Computed values

With DD-RSH-CAM, we obtain for the titanium interstitial in trigonal lithium niobate (remark: a lower state may be missing; the guest may have taken a host atom's site; this method missed its lab check on levels) an emission FWHM at 300 K for hole capture in charge state +3 of 0.82 eV.
With optB88-vdW//rev-vdW-DF2, we obtain for Ru(cyclo[C(CHCH3)CHCHCHCH]) adsorbed on Ru/Si-terminated CsCl-type RuSi(110) (remark: the same calculation in rev-vdW-DF2 missed its lab check) a formation energy referenced to solid Ru and gas-phase CH₄ and H₂ of 6.99 eV.